Computed values

compound, case, functional, remark, "transition-state energy relative to that on the clean surface, both referenced to the gas phase [eV]"
reaction Ru(CH2CHCHCH2)(PhEt)* → Ru(cyclo[C(CH2CH2)CHCHCHCHCH])(CH2CHCHCH2)* + H* on Ru(10-15) precovered with 5.9 O per nm², "1.69 nm² cell, PhEt: ethylbenzene", optB88-vdW//rev-vdW-DF2, "the same calculation in rev-vdW-DF2 missed its lab check on clean surfaces' barriers; the layer rearranges into a higher form than its reference, and a lower one may exist; the search may have missed a lower arrangement of the layer; it binds differently on the clean surface", 1.21